At the LAK level, Ta_Zr in t-zirconium dioxide (x_Ta = 12.5%) shows a net μ_spin per cell of 1 μB and a highest spin magnetic moment among all atomic sites of 0.700 μB.